Simulation summary

ZrPtS3Se in Pm; r²SCAN+rVV10; average volume per atom: 21.5 Å³/atom